Relaxed structures from a DFT study of these cases:
- an In vacancy with added 2 H near the interface of amorphous HfO2 on amorphous In2O3
- an In vacancy near the interface of amorphous HfO2 on amorphous In2O3

They can include metastable forms and reference structures, such as a clean host or a free molecule. Learned potentials proposed many of the starting structures, and made any amorphous part.

A periodic cell (H2Hf40In51O158, charge +1), relaxed in r2SCAN:
251
Lattice="11 0 0 0 11 0 0 0 26.2338" pbc="T T T"
O 10.89 9.501 0.021
Hf 7.719 8.173 0.211
O 5.862 9.487 0.242
Hf 5.545 5.512 0.298
O 9.526 7.162 0.258
O 10.991 4.58 0.411
O 3.868 6.489 0.545
In 9.848 0.249 0.604
O 1.092 0.832 0.565
In 1.792 5.714 0.608
O 7.75 0.88 0.727
O 2.732 3.689 0.991
O 2.817 9.666 1.141
In 5.755 0.354 1.377
In 0.78 2.914 1.406
In 4.37 8.311 1.446
O 3.801 1.274 1.586
O 6.498 7.245 1.677
O 8.67 9.341 1.684
O 9.931 1.985 1.873
In 10.702 8.341 1.914
In 7.956 2.858 2.017
O 5.579 4.628 2.072
O 1.473 7.256 2.115
In 2.149 0.152 2.458
O 6.12 2.033 2.627
In 4.207 3.073 2.682
O 1.025 4.753 2.893
O 8.275 4.705 3.023
O 0.207 10.197 3.079
O 5.645 10.147 3.203
O 1.391 1.948 3.286
In 7.486 9.113 3.344
In 6.523 5.91 3.432
O 4.248 7.483 3.41
In 10.165 5.34 3.619
In 2.365 6.43 3.794
O 9.982 7.461 3.753
In 10.313 1.39 3.889
O 8.275 1.942 4.063
O 3.513 4.481 4.178
In 6.365 0.91 4.532
O 2.693 10.521 4.488
O 4.362 1.945 4.622
O 7.129 7.532 4.555
O 10.44 3.399 4.75
In 1.582 3.591 4.655
In 4.237 9.005 4.865
In 0.802 9.564 5.038
O 7.891 10.368 4.96
O 2.246 8.022 5.316
O 6.426 4.93 5.37
In 8.32 3.533 5.483
O 1.271 5.567 5.557
O 10.734 0.449 5.685
O 9.219 5.47 5.674
In 8.945 7.502 5.684
In 4.812 3.644 5.798
In 3.218 0.826 6.104
O 6.716 2.322 6.195
O 5.112 10.623 6.16
O 1.863 2.542 6.445
O 10.369 8.868 6.476
O 4.639 7.846 6.652
In 9.01 10.544 6.663
In 10.753 4.905 7.008
In 2.631 6.669 6.997
In 6.046 6.255 7.059
O 4.199 5.129 7.225
O 7.532 7.85 7.239
O 4.238 2.248 7.44
O 9.627 3.066 7.401
In 0.344 1.567 7.51
O 1.919 10.83 7.568
In 6.037 1.288 7.843
In 5.735 9.274 7.842
O 1.569 4.979 8.117
O 7.443 10.696 8.123
O 10.133 6.488 8.253
O 10.177 0.084 8.37
In 2.931 3.512 8.462
O 7.279 5.117 8.531
O 1.783 7.638 8.633
In 0.4 9.184 8.55
O 4.781 10.877 9.033
In 8.316 7.105 9.077
O 5.905 7.604 9.161
In 8.675 3.46 9.319
O 1.503 2.082 9.351
In 2.69 0.262 9.549
O 6.646 2.334 9.558
In 0.704 6.008 9.716
O 9.594 8.867 9.658
O 10.431 4.326 9.916
H 5.508 7.346 10.015
In 8.779 10.844 9.99
O 4.014 3.945 10.138
In 5.99 4.428 10.087
O 1.371 9.914 10.398
O 9.343 1.827 10.633
H 6.597 9.141 10.675
In 5.591 0.848 10.841
O 6.805 10.041 10.974
In 0.352 2.861 11.072
O 7.974 7.342 11.082
O 3.609 0.929 11.327
O 7.783 4.273 11.262
O 0.421 7.128 11.426
O 1.596 4.683 11.473
O 5.566 5.881 11.502
In 9.681 8.274 11.796
In 3.62 5.147 11.913
In 1.896 8.644 11.932
O 9.138 10.328 12.052
O 3.33 7.223 12.217
O 6.78 1.207 12.442
In 8.297 2.665 12.463
In 7.446 6.014 12.544
O 0.974 1.582 12.764
O 10.225 3.667 12.86
In 0.157 5.533 12.939
In 3.064 2.02 13.001
O 4.496 3.453 13.032
O 0.218 9.013 13.305
In 7.336 10.382 13.274
O 9.411 6.825 13.39
O 6.162 8.548 13.516
O 3.179 9.327 13.526
In 10.514 10.959 13.46
O 9.274 1.567 14.049
Hf 4.254 7.702 14.04
O 3.906 5.671 14.127
O 7.197 3.419 14.223
O 1.524 4.005 14.215
O 6.495 5.982 14.383
Hf 0.114 2.688 14.615
O 3.752 1.013 14.667
O 8.834 9.45 14.669
Hf 5.325 4.168 14.773
O 0.705 6.425 14.797
O 6.039 8.499 15.011
In 2.326 10.479 14.971
Hf 10.403 8.002 15.132
O 6.941 0.366 15.184
O 0.576 0.614 15.204
Hf 2.377 5.436 15.509
Hf 7.957 2.225 15.673
O 9.668 3.659 15.68
O 1.126 8.929 15.763
O 3.543 3.759 15.931
O 3.3 7.317 15.907
O 9.026 6.493 16.128
Hf 7.027 6.834 16.209
Hf 4.946 0.665 16.316
O 5.906 2.63 16.314
O 3.768 9.944 16.487
Hf 8.161 10.126 16.541
O 9.246 0.842 16.643
O 0.909 2.571 16.625
O 5.662 5.361 16.608
O 9.836 8.95 16.962
Hf 9.341 4.808 17.29
O 7.061 8.519 17.286
Hf 2.39 8.571 17.298
O 1.887 5.141 17.429
Hf 0.156 0.9 17.458
O 8.044 3.276 17.526
O 6.4 0.021 17.578
O 3.639 1.27 17.717
Hf 2.6 3.144 17.693
Hf 6.239 4.063 17.99
O 1.331 10.338 18.023
O 0.812 7.461 18.114
O 7.579 5.725 18.168
O 4.409 3.566 18.567
O 10.633 4.53 18.745
O 8.549 10.159 18.804
O 10.048 1.603 19.047
O 1.475 1.696 18.982
Hf 10.253 8.645 18.964
Hf 6.538 9.709 19.076
O 3.165 9.014 19.207
Hf 2.908 0.142 19.389
Hf 1.282 5.853 19.36
O 5.848 7.888 19.462
O 2.13 3.905 19.668
O 3.228 6.243 19.66
O 9.043 7.317 19.778
O 4.944 10.72 19.904
Hf 0.214 2.991 20.137
O 6.184 4.504 20.081
Hf 7.159 6.446 20.199
Hf 8.942 0.569 20.413
O 10.554 10.032 20.387
Hf 4.108 3.719 20.537
O 7.216 1.809 20.581
O 0.477 7.548 20.597
Hf 4.053 7.698 20.565
O 3.686 1.734 20.766
O 7.196 10.256 21.016
O 0.298 4.983 21.17
O 1.996 10.76 21.231
O 9.574 2.52 21.333
O 8.473 5.18 21.25
Hf 5.628 0.806 21.511
O 5.509 6.646 21.549
Hf 7.485 3.513 21.795
Hf 9.906 6.589 21.839
Hf 0.896 9.156 21.821
O 1.093 2.516 21.983
O 3.208 4.743 22.006
O 7.843 7.611 21.969
O 5.393 2.884 22.131
O 2.789 8.067 22.092
O 9.273 0.178 22.376
O 10.03 8.572 22.668
O 4.276 10.959 22.728
Hf 2.49 1.104 22.82
Hf 8.043 9.586 22.877
Hf 1.323 4.486 23.016
O 6.506 4.785 23.203
O 0.639 6.5 23.201
Hf 10.237 1.817 23.264
Hf 6.554 6.796 23.387
O 6.791 0.321 23.506
O 8.212 2.779 23.49
Hf 4.474 4.409 23.613
O 6.172 8.831 23.617
O 0.81 0.592 23.748
O 3.022 2.837 23.823
O 9.189 6.308 23.877
O 1.187 9.044 23.875
O 10.754 3.689 23.992
O 4.62 6.427 24.034
Hf 2.662 7.313 24.057
O 2.506 5.244 24.507
Hf 5.05 10.316 24.52
Hf 10.482 7.893 24.701
O 8.584 9.039 24.802
O 3.139 0.434 24.862
O 3.561 8.919 24.938
O 9.386 1.145 25.008
Hf 7.454 1.783 25.083
In 9.407 4.776 25.328
O 6.916 6.566 25.447
O 4.995 3.888 25.509
O 5.502 1.138 25.571
O 1.286 7.366 25.624
Hf 1.822 10.087 25.603
In 3.562 2.246 25.873
O 7.866 3.594 26.17

A periodic cell (H2Hf40In51O158, charge -1), relaxed in r2SCAN:
251
Lattice="11 0 0 0 11 0 0 0 26.2338" pbc="T T T"
O 10.901 9.511 0.016
Hf 7.721 8.211 0.209
O 5.862 9.527 0.194
Hf 5.458 5.587 0.26
O 9.52 7.184 0.253
O 10.985 4.608 0.414
O 1.085 0.854 0.536
In 9.838 0.251 0.598
O 3.828 6.594 0.608
O 7.74 0.886 0.713
In 1.765 5.777 0.711
O 2.721 3.74 0.969
O 2.843 9.717 1.099
In 5.733 0.406 1.337
In 0.776 2.921 1.37
O 3.787 1.335 1.568
In 4.402 8.403 1.57
O 6.476 7.36 1.703
O 8.689 9.373 1.669
O 9.919 1.998 1.844
In 10.715 8.393 1.938
In 7.958 2.92 1.993
O 5.572 4.71 2.029
O 1.514 7.359 2.172
In 2.154 0.176 2.439
O 6.107 2.101 2.568
In 4.194 3.17 2.646
O 1.059 4.826 2.851
O 8.288 4.822 2.858
O 0.233 10.218 3.098
O 5.62 10.168 3.088
O 1.381 1.98 3.24
In 7.451 9.153 3.313
In 6.548 5.962 3.408
O 4.283 7.591 3.532
In 10.166 5.313 3.565
O 10.003 7.427 3.707
In 10.289 1.421 3.873
In 2.397 6.525 3.861
O 8.265 2.078 4.026
O 3.521 4.62 4.145
In 6.344 1.012 4.446
O 2.72 10.563 4.46
O 4.298 2.132 4.558
In 1.622 3.637 4.602
O 7.173 7.575 4.554
O 10.471 3.426 4.678
O 7.94 10.498 4.806
In 4.296 9.093 5.041
In 0.882 9.663 5.104
O 6.469 5.009 5.339
O 2.312 8.077 5.426
In 8.339 3.553 5.558
O 1.316 5.592 5.589
In 9.04 7.466 5.616
O 10.669 0.455 5.655
O 9.298 5.44 5.67
In 4.831 3.75 5.808
O 5.112 10.9 5.946
In 3.193 0.953 6.036
O 6.671 2.401 6.129
O 1.788 2.532 6.353
O 10.444 8.849 6.45
In 8.978 10.441 6.588
O 4.756 8.089 6.864
In 10.845 4.838 7.011
In 6.127 6.412 6.995
In 2.68 6.681 7.051
O 4.281 5.259 7.184
O 7.762 7.807 7.22
O 9.661 3.03 7.361
In 0.321 1.524 7.477
O 4.231 2.332 7.455
O 1.86 10.832 7.455
In 5.987 1.111 7.604
O 7.395 10.538 7.939
O 1.685 4.917 8.151
O 10.348 6.499 8.222
O 10.129 0.005 8.341
O 7.478 5.011 8.423
In 0.356 9.083 8.545
In 5.836 9.116 8.541
In 3.099 3.552 8.678
O 1.872 7.619 8.718
O 4.623 10.856 8.874
In 8.477 6.966 9.015
O 6.057 7.142 9.119
O 6.842 2.012 9.298
O 1.515 2.103 9.298
In 8.569 3.344 9.279
In 2.614 0.245 9.465
In 0.755 5.894 9.741
O 9.555 8.785 9.708
O 10.392 4.227 9.857
In 8.637 10.758 9.889
In 6.155 5.253 10.079
O 4.307 4.334 10.157
H 3.176 7.248 10.217
O 1.343 9.89 10.35
O 6.651 10.029 10.45
In 5.571 0.962 10.576
O 9.326 1.672 10.648
In 0.276 2.764 11.037
O 3.606 1.188 11.112
O 8.228 6.725 11.084
O 7.562 4.045 11.19
O 3.305 7.229 11.184
O 1.693 4.602 11.419
O 0.417 7.041 11.432
In 9.609 8.114 11.783
In 1.82 8.592 11.896
In 3.658 5.253 11.989
O 5.754 5.949 12.068
O 8.784 10.065 12.124
H 5.715 6.925 12.242
In 8.128 2.389 12.318
O 6.509 1.024 12.416
In 6.748 9.968 12.61
O 1.043 1.732 12.732
O 10.081 3.703 12.782
In 7.88 5.485 12.823
In 3.096 2.09 12.916
In 0.282 5.399 12.898
O 4.396 3.633 13.15
O 5.704 8.402 13.186
O 0.088 9.006 13.236
O 9.542 6.693 13.478
O 3.019 9.043 13.498
In 9.928 10.664 13.786
O 9.199 1.586 13.937
O 7.167 3.476 14.004
O 4.008 6.043 14.182
O 1.452 4.039 14.252
O 3.622 0.924 14.534
Hf 0.092 2.603 14.524
O 0.974 6.536 14.529
O 6.936 5.909 14.671
Hf 4.444 8.085 14.726
Hf 5.393 4.357 14.797
In 2.12 10.409 14.754
O 8.903 9.221 14.999
O 0.402 0.507 15.068
Hf 10.475 7.796 15.058
O 6.902 0.449 15.259
Hf 2.418 5.48 15.519
Hf 7.891 2.269 15.556
O 9.661 3.671 15.595
O 1.036 8.857 15.77
O 3.561 3.844 15.902
O 6.052 8.325 15.893
O 3.756 9.751 16.021
Hf 4.909 0.623 16.131
O 5.865 2.707 16.178
O 9.352 6.55 16.345
O 3.262 7.188 16.318
O 9.161 0.985 16.505
O 0.92 2.412 16.508
Hf 7.173 6.873 16.459
Hf 8.093 10.235 16.629
O 5.647 5.432 16.7
Hf 9.39 4.708 17.272
O 10.116 9.842 17.322
Hf 0.063 0.736 17.424
O 7.982 3.259 17.444
O 1.689 5.057 17.353
Hf 2.286 8.591 17.351
O 6.055 10.553 17.418
O 3.692 1.216 17.599
Hf 2.542 3.099 17.608
O 7.951 8.446 17.787
O 1.637 10.482 17.835
Hf 6.199 4.052 17.976
O 0.685 7.502 18.117
O 7.641 5.644 18.229
O 4.371 3.489 18.534
O 10.591 4.445 18.785
O 8.177 10.71 18.779
O 1.487 1.687 18.937
Hf 10.027 8.562 18.859
O 10.076 1.571 19.04
Hf 6.482 9.697 19.133
O 3.192 9.036 19.195
Hf 1.207 5.825 19.348
Hf 2.93 0.178 19.354
O 5.831 7.812 19.371
O 2.107 3.9 19.618
O 3.146 6.246 19.591
O 9.05 7.155 19.918
O 4.939 10.777 19.916
Hf 0.23 2.938 20.123
O 6.111 4.501 20.072
Hf 7.136 6.413 20.217
O 10.389 9.912 20.267
Hf 8.886 0.646 20.408
Hf 4.066 3.696 20.504
Hf 4.013 7.657 20.526
O 7.165 1.839 20.622
O 0.478 7.484 20.606
O 3.638 1.736 20.79
O 7.135 10.238 21.08
O 0.288 4.952 21.166
O 1.902 10.756 21.178
O 9.568 2.515 21.323
O 8.414 5.145 21.317
Hf 5.614 0.799 21.557
O 5.473 6.674 21.558
Hf 7.424 3.511 21.843
Hf 9.882 6.549 21.835
Hf 0.835 9.123 21.754
O 1.078 2.494 21.984
O 3.187 4.751 21.968
O 7.801 7.613 21.986
O 2.76 8.049 22.054
O 5.345 2.886 22.159
O 9.293 0.151 22.368
O 10.006 8.543 22.647
O 4.235 10.922 22.712
Hf 2.471 1.082 22.8
Hf 8.041 9.579 22.865
Hf 1.307 4.47 23.013
O 6.465 4.792 23.229
O 0.612 6.473 23.217
Hf 10.228 1.799 23.257
Hf 6.536 6.808 23.406
O 6.764 0.334 23.498
O 8.211 2.767 23.488
Hf 4.431 4.418 23.601
O 6.171 8.834 23.643
O 0.808 0.587 23.769
O 2.981 2.838 23.803
O 1.156 9.031 23.834
O 9.149 6.312 23.891
O 10.742 3.676 23.995
Hf 2.627 7.314 24.038
O 4.608 6.438 24.079
O 2.509 5.247 24.468
Hf 5.036 10.311 24.529
Hf 10.469 7.89 24.696
O 3.138 0.453 24.848
O 8.594 9.06 24.8
O 3.526 8.937 24.882
O 9.377 1.124 24.993
Hf 7.449 1.78 25.084
In 9.406 4.787 25.329
O 5.484 1.177 25.544
O 4.951 3.928 25.507
O 6.899 6.594 25.472
O 1.274 7.361 25.624
Hf 1.813 10.101 25.564
In 3.537 2.271 25.858
O 7.88 3.578 26.135

A periodic cell (H2Hf40In51O158, charge +4, net moment 1 μB), relaxed in r2SCAN:
251
Lattice="11 0 0 0 11 0 0 0 26.2338" pbc="T T T"
Hf 7.699 8.172 0.209
Hf 5.657 5.331 0.326
O 9.502 7.145 0.255
O 5.825 9.457 0.266
O 10.976 4.548 0.45
In 1.861 5.591 0.401
In 9.749 0.2 0.638
O 1.033 0.804 0.565
O 3.97 6.337 0.555
O 7.676 0.941 0.773
O 2.703 3.634 0.991
O 2.672 9.564 1.144
In 0.737 2.825 1.312
In 4.301 8.265 1.266
In 5.728 0.322 1.433
O 3.781 1.241 1.617
O 8.63 9.385 1.681
O 6.68 7.277 1.822
In 10.634 8.316 1.847
O 9.867 1.96 1.902
O 1.408 7.057 2.011
In 7.89 2.84 2.076
O 5.631 4.539 2.14
In 2.112 0.134 2.428
In 4.178 3.03 2.744
O 6.088 1.976 2.75
O 8.328 4.711 2.929
O 1.099 4.948 2.917
O 0.222 10.115 2.994
O 1.397 2.008 3.232
O 5.613 10.139 3.246
O 4.253 7.545 3.259
In 7.353 8.972 3.292
In 6.617 5.836 3.451
In 10.168 5.279 3.637
In 2.517 6.409 3.73
O 9.977 7.408 3.672
In 10.295 1.471 3.897
O 8.25 2.009 4.245
O 3.562 4.512 4.214
O 2.682 10.539 4.471
In 6.333 0.881 4.617
O 10.518 3.427 4.717
In 1.658 3.559 4.697
O 7.123 7.446 4.693
O 4.276 2.006 4.75
In 4.212 8.983 4.823
In 0.845 9.533 4.928
O 7.865 10.293 4.88
O 2.206 7.956 5.162
O 6.564 4.894 5.439
O 10.79 0.441 5.595
O 1.333 5.477 5.622
In 9.101 7.511 5.592
In 8.323 3.496 5.728
O 9.318 5.478 5.75
In 4.989 3.591 5.877
O 5.039 10.642 6.033
In 3.119 0.779 6.134
O 4.515 7.531 6.348
O 6.588 2.15 6.447
O 10.517 8.866 6.43
O 1.891 2.498 6.505
In 9.079 10.452 6.452
In 2.805 6.381 6.826
In 6.314 6.662 6.782
In 10.863 5.009 7.109
O 7.9 8.038 7.251
O 9.742 3.188 7.421
O 4.301 4.774 7.402
In 0.28 1.526 7.511
O 1.636 10.753 7.615
In 5.732 0.447 7.824
O 3.985 1.605 8.031
O 9.555 0.454 8.122
O 1.688 4.905 8.219
O 10.585 6.772 8.34
O 7.677 5.215 8.4
In 0.574 8.983 8.448
O 2.193 7.568 8.47
In 3.018 3.385 8.552
O 5.698 7.014 8.859
In 8.627 7.165 8.993
O 4.412 10.125 8.986
In 8.739 3.524 9.281
In 4.037 8.152 9.255
O 6.914 1.035 9.369
O 1.396 2.078 9.376
In 2.728 0.315 9.523
In 5.936 5.125 9.601
O 9.771 9.112 9.62
In 0.982 5.966 9.837
O 6.977 9.322 9.792
In 8.765 0.108 10.005
O 10.402 4.521 10.008
O 4.367 3.881 10.171
O 1.638 9.697 10.297
O 6.133 9.498 10.647
O 9.447 1.976 10.691
O 7.131 3.591 10.72
In 5.574 2.022 10.778
O 8.242 7.164 11.014
In 0.358 2.948 11.076
O 3.486 7.233 11.104
O 3.707 1.22 11.204
O 1.737 4.68 11.495
O 0.528 7.118 11.506
In 9.845 8.397 11.669
O 5.887 5.67 11.8
H 6.204 4.764 11.973
In 3.692 5.313 12.006
In 2.057 8.556 11.97
O 8.863 10.292 11.978
O 6.778 1.194 12.25
In 8.239 2.782 12.415
H 5.465 8.633 12.362
O 0.944 1.697 12.763
O 10.119 3.793 12.818
In 7.419 6.795 12.88
In 3.021 2.129 12.963
In 0.096 5.585 12.984
O 4.428 3.626 13.106
O 6.046 8.606 13.136
O 0.303 9.209 13.2
In 7.171 10.487 13.316
O 9.443 7.117 13.44
O 3.297 9.061 13.544
In 10.272 10.968 13.487
O 9.194 1.662 13.976
O 7.101 3.512 14.127
O 3.909 6.091 14.127
O 1.437 4.102 14.221
O 3.627 0.975 14.565
Hf 0.085 2.704 14.591
O 6.579 6.144 14.622
O 8.792 9.567 14.619
O 0.703 6.549 14.736
Hf 5.333 4.354 14.844
In 2.204 10.431 14.771
Hf 4.477 8.084 14.908
O 6.825 0.453 15.147
O 0.472 0.595 15.135
Hf 10.387 8.099 15.168
Hf 2.336 5.535 15.51
Hf 7.899 2.306 15.623
O 9.615 3.703 15.621
O 1.177 8.89 15.699
O 6.242 8.541 15.764
O 3.517 3.898 15.89
O 3.82 9.769 16.104
Hf 4.86 0.682 16.224
O 9.146 6.601 16.243
O 5.851 2.674 16.261
O 3.308 7.221 16.343
Hf 7.116 6.899 16.538
Hf 8.031 10.156 16.524
O 9.096 0.903 16.566
O 0.84 2.526 16.573
O 5.657 5.401 16.725
O 9.966 9.373 16.883
Hf 9.359 4.79 17.288
Hf 0.053 0.849 17.406
O 1.677 5.117 17.356
Hf 2.2 8.587 17.42
O 8.003 3.293 17.477
O 6.199 10.783 17.477
O 3.583 1.224 17.613
Hf 2.51 3.184 17.662
O 7.765 8.434 17.776
O 1.434 10.453 17.895
Hf 6.203 4.037 18.036
O 0.598 7.535 18.113
O 7.621 5.668 18.26
O 4.347 3.497 18.541
O 10.561 4.5 18.786
Hf 9.876 8.67 18.84
O 8.436 10.441 18.796
O 1.443 1.738 18.929
O 10.029 1.61 19.039
Hf 6.518 9.726 19.142
O 3.127 9.103 19.192
Hf 2.869 0.205 19.394
Hf 1.155 5.877 19.377
O 5.789 7.88 19.353
O 3.09 6.336 19.546
O 2.079 3.948 19.635
O 8.998 7.256 19.913
O 4.914 10.768 19.91
Hf 0.181 2.975 20.144
O 6.08 4.513 20.091
Hf 7.096 6.447 20.247
O 10.444 9.95 20.263
Hf 8.896 0.639 20.437
Hf 4.042 3.704 20.521
Hf 3.986 7.717 20.501
O 7.157 1.833 20.596
O 0.45 7.463 20.637
O 3.619 1.742 20.779
O 7.15 10.266 21.059
O 0.237 4.945 21.188
O 1.878 10.791 21.201
O 8.39 5.16 21.281
O 9.534 2.518 21.356
Hf 5.579 0.815 21.543
O 5.439 6.71 21.513
Hf 0.802 9.134 21.73
Hf 7.417 3.518 21.842
Hf 9.851 6.558 21.847
O 1.044 2.5 21.996
O 3.148 4.748 21.983
O 7.763 7.603 22.017
O 2.74 8.105 22.028
O 5.327 2.89 22.149
O 9.277 0.153 22.388
O 9.978 8.548 22.645
O 4.213 10.947 22.731
Hf 2.419 1.083 22.831
Hf 8.016 9.579 22.89
Hf 1.265 4.457 23.011
O 6.427 4.812 23.214
O 0.616 6.48 23.214
Hf 10.183 1.807 23.306
Hf 6.435 6.829 23.402
O 6.738 0.357 23.522
O 8.167 2.806 23.532
Hf 4.403 4.405 23.597
O 6.138 8.858 23.651
O 0.763 0.614 23.825
O 2.966 2.823 23.822
O 1.14 9.05 23.817
O 9.175 6.293 23.913
O 4.508 6.449 23.934
O 10.72 3.679 24.032
Hf 2.601 7.335 23.972
O 2.465 5.231 24.509
Hf 4.999 10.326 24.523
Hf 10.453 7.874 24.676
O 8.57 9.041 24.806
O 3.098 0.409 24.878
O 3.517 8.892 24.952
O 9.308 1.162 25.058
Hf 7.38 1.804 25.106
In 9.372 4.774 25.37
O 4.964 3.834 25.483
O 6.816 6.6 25.475
O 5.456 1.105 25.615
O 1.281 7.379 25.615
Hf 1.744 10.064 25.562
In 3.538 2.205 25.876
O 7.727 3.684 26.213
O 10.833 9.486 26.227

A periodic cell (H2Hf40In51O158, charge +4, net moment 1 μB), relaxed in r2SCAN:
251
Lattice="11 0 0 0 11 0 0 0 26.2338" pbc="T T T"
O 9.521 7.121 0.18
Hf 7.696 8.16 0.204
Hf 5.741 5.388 0.347
O 5.818 9.406 0.309
O 10.996 4.568 0.432
In 1.846 5.642 0.436
O 4.014 6.307 0.51
O 1.016 0.894 0.577
In 9.779 0.234 0.659
O 7.705 0.961 0.74
O 2.744 3.663 0.996
O 2.686 9.775 1.042
In 4.06 8.275 1.143
In 0.767 2.932 1.435
In 5.816 0.285 1.49
O 3.901 1.269 1.664
O 6.855 6.987 1.733
O 8.622 9.339 1.651
In 10.726 8.267 1.833
In 7.912 2.869 1.927
O 1.571 7.219 1.911
O 9.862 1.973 1.968
O 5.758 4.395 2.088
In 2.166 0.161 2.462
In 4.267 3.008 2.797
O 6.302 1.922 2.898
O 1.081 4.746 2.969
O 0.231 10.144 2.984
O 4.282 7.589 3.116
In 7.389 8.759 3.25
O 1.468 1.974 3.264
O 8.42 4.399 3.262
O 5.784 10.118 3.312
In 6.714 5.625 3.468
In 2.535 6.359 3.543
O 9.926 7.403 3.641
In 10.265 5.317 3.823
In 10.439 1.392 3.886
O 3.621 4.51 4.193
O 2.74 10.441 4.458
In 6.324 0.752 4.686
O 4.279 1.924 4.732
In 1.685 3.555 4.711
O 7.015 7.245 4.653
O 8.482 1.369 4.825
O 10.484 3.33 4.801
In 4.281 8.887 4.785
In 0.872 9.409 4.875
O 2.245 7.848 5.045
O 8.099 9.623 5.022
O 6.635 4.637 5.438
O 0.128 0.444 5.587
In 8.444 3.403 5.638
O 1.264 5.432 5.628
In 8.945 7.674 5.636
O 9.331 5.585 5.825
In 4.997 3.438 5.936
In 3.101 0.706 6.13
O 5.048 10.566 6.064
O 4.586 7.409 6.246
In 9.206 10.787 6.21
O 10.505 8.927 6.427
O 6.554 2.021 6.482
O 1.998 2.529 6.525
In 2.816 6.38 6.703
In 6.264 6.342 6.75
In 10.871 5.044 7.174
O 4.365 4.814 7.31
O 7.687 7.793 7.38
In 0.369 1.592 7.536
O 9.751 3.205 7.45
O 1.713 10.803 7.697
In 5.765 0.453 7.844
O 4.035 1.643 8.038
O 9.677 0.438 8.076
O 1.76 4.962 8.243
O 2.145 7.697 8.18
In 0.512 9.03 8.35
O 10.677 6.805 8.397
In 3.104 3.451 8.54
O 7.546 5.203 8.469
H 6.135 7.787 8.803
O 5.433 7.128 8.939
In 8.738 7.049 8.969
O 4.48 10.158 9.013
In 8.704 3.493 9.275
In 3.691 8.313 9.336
O 6.968 1.094 9.385
O 1.448 2.131 9.398
In 2.781 0.38 9.526
O 9.796 9.133 9.655
In 8.811 0.111 9.938
In 1.083 5.983 9.895
O 10.386 4.548 9.96
In 6.075 5.302 9.954
O 6.953 9.363 10.017
O 4.435 3.948 10.166
O 1.903 9.569 10.259
O 9.45 1.967 10.702
O 6.032 9.716 10.737
In 5.603 2.112 10.778
O 7.191 3.65 10.791
O 3.011 6.985 10.87
O 8.125 7.104 10.934
In 0.329 2.961 11.048
O 3.748 1.246 11.198
O 0.338 7.074 11.527
O 1.682 4.609 11.562
In 9.684 8.37 11.675
O 5.629 6.025 11.818
In 3.682 5.235 11.969
In 1.915 8.445 12.005
O 8.855 10.327 11.966
O 6.726 1.297 12.326
H 5.51 8.772 12.396
In 8.212 2.833 12.455
O 0.904 1.656 12.751
O 10.092 3.764 12.844
In 7.263 6.732 12.826
In 2.989 2.08 12.94
In 0.025 5.558 12.981
O 4.399 3.559 13.127
O 6.066 8.715 13.186
O 0.257 9.184 13.2
In 7.195 10.563 13.302
O 9.265 7.112 13.439
In 10.293 10.994 13.442
O 3.254 8.902 13.522
O 9.153 1.648 13.996
O 3.746 6.04 14.089
O 7.129 3.626 14.232
O 1.386 4.081 14.245
O 3.617 0.902 14.524
Hf 0.064 2.672 14.597
O 6.242 6.309 14.604
O 8.843 9.631 14.623
O 0.624 6.542 14.725
In 2.197 10.368 14.721
Hf 5.257 4.31 14.827
Hf 4.474 7.937 14.824
O 0.483 0.583 15.137
Hf 10.317 8.095 15.147
O 6.835 0.447 15.161
Hf 2.258 5.509 15.493
Hf 7.876 2.289 15.636
O 9.614 3.648 15.667
O 6.324 8.572 15.727
O 1.108 8.918 15.722
O 3.481 3.881 15.895
O 3.82 9.707 16.077
Hf 4.84 0.657 16.212
O 5.808 2.631 16.245
O 9.049 6.488 16.165
O 3.306 7.183 16.31
Hf 7.083 6.793 16.461
Hf 8.039 10.16 16.52
O 9.132 0.87 16.596
O 0.862 2.535 16.573
O 5.648 5.322 16.718
O 9.781 9.048 16.93
Hf 9.327 4.754 17.305
Hf 0.066 0.903 17.431
O 1.679 5.093 17.37
Hf 2.265 8.623 17.369
O 7.981 3.247 17.505
O 6.22 10.885 17.497
O 3.505 1.148 17.576
O 7.308 8.47 17.596
Hf 2.519 3.176 17.665
O 1.235 10.361 18.025
Hf 6.192 3.991 18.057
O 0.723 7.498 18.072
O 7.592 5.665 18.24
O 4.358 3.398 18.558
O 10.562 4.516 18.78
O 8.475 10.298 18.793
O 1.44 1.744 18.946
O 10.012 1.64 19.036
Hf 10.155 8.707 18.957
O 3.16 9.139 19.158
Hf 6.481 9.798 19.164
Hf 1.194 5.876 19.34
Hf 2.854 0.223 19.437
O 5.771 7.975 19.446
O 3.122 6.338 19.543
O 2.094 3.954 19.63
O 8.928 7.415 19.765
O 4.903 10.847 19.926
O 6.064 4.543 20.077
Hf 0.178 3.006 20.153
Hf 7.086 6.5 20.223
Hf 8.903 0.642 20.441
O 10.479 10.079 20.372
Hf 4.049 3.727 20.535
O 0.385 7.583 20.533
Hf 3.975 7.738 20.511
O 7.163 1.875 20.578
O 3.591 1.771 20.827
O 7.156 10.331 21.059
O 0.25 5.004 21.15
O 8.415 5.215 21.202
O 1.907 10.817 21.238
O 9.54 2.547 21.346
O 5.421 6.71 21.49
Hf 5.593 0.866 21.574
Hf 7.43 3.57 21.812
Hf 9.848 6.61 21.832
Hf 0.823 9.188 21.781
O 1.047 2.548 22
O 3.155 4.784 21.971
O 7.765 7.635 21.976
O 2.717 8.151 22.015
O 5.343 2.921 22.143
O 9.251 0.218 22.409
O 9.969 8.598 22.63
O 4.229 10.978 22.748
Hf 2.459 1.157 22.843
Hf 8.02 9.619 22.895
Hf 1.276 4.518 22.993
O 0.648 6.563 23.11
O 6.434 4.868 23.152
Hf 10.191 1.868 23.311
Hf 6.409 6.881 23.364
O 6.742 0.404 23.529
O 8.162 2.84 23.501
Hf 4.41 4.462 23.611
O 6.127 8.915 23.614
O 0.786 0.675 23.844
O 2.995 2.884 23.821
O 9.223 6.326 23.842
O 1.136 9.121 23.827
O 4.491 6.513 23.898
O 10.712 3.753 23.993
Hf 2.583 7.379 23.976
O 2.465 5.279 24.49
Hf 4.996 10.353 24.554
Hf 10.452 7.927 24.663
O 8.553 9.056 24.793
O 3.132 0.504 24.866
O 3.496 8.938 24.974
O 9.323 1.208 25.056
Hf 7.39 1.823 25.067
In 9.418 4.876 25.372
O 6.834 6.615 25.384
O 5.046 3.874 25.457
O 1.238 7.351 25.545
Hf 1.691 10.241 25.531
O 5.493 1.1 25.654
In 3.606 2.267 25.913
O 7.778 3.748 26.182
O 10.83 9.518 26.217
